[r2SCAN+rVV10] Ru/NiAl(110) (single adatom, bare surface): shortest distance to an Ni atom at the transition state of the lowest-barrier hop = 2.28 Å, saddle-point height over the outermost atom of the clean surface, lowest-energy hopping path = 1.67 Å, net Bader charge at the saddle point of the lowest-energy hopping path = -0.69 e, Hirshfeld spin moment (absolute value) of the diffusing adatom at the top of the lowest hopping barrier = 2.13 Bohr magnetons